MgAl6GeP8 (space group Pm), (011) surface | DFT (r2SCAN) (remark: may be polar) | γ_surf: 0.94 J/m²
triclinic La8LuSc7SbAsSe12S8Br2 (space group P1, triclinic), (01-1) facet | DFT (r2SCAN) | γ_surf: 0.63 J/m²
hexagonal Ca6NiCu5As6 (space group P-62m, hexagonal), (11-23) facet, no spin | DFT (r2SCAN) | γ_surf: 1.06 J/m²
cubic Ni2BeAl (space group Fm-3m, cubic), (210) facet, no spin | DFT (r2SCAN) | γ_surf: 2.34 J/m²
orthorhombic Hf2ZnN (space group Cmcm, orthorhombic), (021) facet | DFT (r2SCAN) | γ_surf: 2.18 J/m²
hexagonal Ca12RhCu11As12 (space group P-62m, hexagonal), (10-10) facet | DFT (r2SCAN) | γ_surf: 1.14 J/m²
Zr6GeSi (space group P-4), (110) surface | DFT (r2SCAN) | γ_surf: 1.77 J/m²
AgI (space group Fm-3m), (221) surface | r2SCAN+rVV10 (remark: perhaps lowered by a distortion) | γ_surf: 0.26 J/m²